Calculated properties

Task: estimate the HSE06 on r2SCAN geometries result for an O atom (bonded to 1 In, 1 Ga and 1 Zn; to 1 In, 1 Ga and 2 Zn without the defect; 2.38 Å from the defect) at an O vacancy (charge +2; the missing O was bonded to 2 In and 1 Zn; nearest metals In at 2.5 Å, Zn at 2.6 Å, In at 2.7 Å, Ga at 3.3 Å and Ga at 3.6 Å) in reduced-density amorphous InGaZnO$_{4}$ (ρ = 4.75 g cm⁻³) (remark: such values missed their lab check; a learned potential made the glass; the structure isn't a minimum in HSE06; includes a lasting rearrangement of the glass).
Answer: quadrupole coupling C_Q of ¹⁷O 4.34 MHz